compound & method & bulk modulus B$_{0}$ [GPa] \\
\hline
Heusler InCu$_{2}$Tb & DFT (PBEsol) & 99 \\